DFT results

PBE+U predicts that orthorhombic V₂AgO₄ (#51) has a cell parameter a of 12.62 Å, a lattice parameter b of 3.067 Å and a length of lattice vector c of 5.204 Å.

PBE predicts that Pb2CuCdO4 (P4/mmm) (at 3 GPa) has a cell parameter a of 3.824 Å, a length of lattice vector c of 9.023 Å, a ρ of 8.237 g/cm^3, a mean distance to the closest neighbouring atom of 2.108 Å, a shortest Cd–neighbor distance in the first coordination shell of 1.977 Å and a distance from Cd to its farthest first-shell neighbor of 1.977 Å.

PBE predicts that Ni2Ge (P63/mmc) (at 20 GPa) has a cell parameter a of 3.922 Å, a length of lattice vector c of 4.910 Å, a ρ of 9.650 g/cm^3, a mean distance to the closest neighbouring atom of 2.328 Å, a shortest Ge–neighbor distance in the first coordination shell of 2.264 Å and a distance from Ge to its farthest first-shell neighbor of 2.575 Å. When Ni2Ge (NiAs type, P63/mmc) at ambient pressure is measured, a = 3.95, c = 5.04 Å.

PBEsol gives tetragonal TaNbO₅ (#107) (external pressure of 2 GPa) a cell parameter a of 5.228 Å, a length of lattice vector c of 9.508 Å, a ρ of 4.522 g/cm^3, a mean distance to the closest neighbouring atom of 1.895 Å, a shortest O–neighbor distance in the first coordination shell of 1.872 Å and a distance from O to its farthest first-shell neighbor of 1.920 Å.

PBEsol gives orthorhombic KYTi₂O₆ (#38) a cell parameter a of 7.684 Å, a lattice parameter b of 5.462 Å, a length of lattice vector c of 5.541 Å, a ρ of 4.567 g/cm^3 and a mean distance to the closest neighbouring atom of 2.007 Å.

PBEsol gives hexagonal MoRu (#187) a cell parameter a of 2.739 Å, a length of lattice vector c of 4.402 Å, a ρ of 11.44 g/cm^3, a mean distance to the closest neighbouring atom of 2.710 Å, a shortest Ru–neighbor distance in the first coordination shell of 2.710 Å and a distance from Ru to its farthest first-shell neighbor of 2.739 Å.

LDA gives Nb3V3Sn2 (R32) (+1.6% biaxial strain in the (0001) plane) a cell parameter a of 7.343 Å, a length of lattice vector c of 8.412 Å, a ρ of 8.484 g/cm^3, a mean distance to the closest neighbouring atom of 2.611 Å, a shortest Nb–neighbor distance in the first coordination shell of 2.546 Å and a distance from Nb to its farthest first-shell neighbor of 3.196 Å.

r²SCAN+D3(BJ) predicts that orthorhombic Se (#51) (biaxial ε∥ = +1.5%, (001) plane) has a cell parameter a of 8.407 Å, a lattice parameter b of 2.741 Å, a length of lattice vector c of 4.169 Å, a ρ of 5.460 g/cm^3, a mean distance to the closest neighbouring atom of 2.621 Å and a shortest Se–neighbor distance in the first coordination shell of 2.621 Å. As measured, unstrained Se (phase not stated) has a density of 4.81 g/cm³ (printed as specific gravity).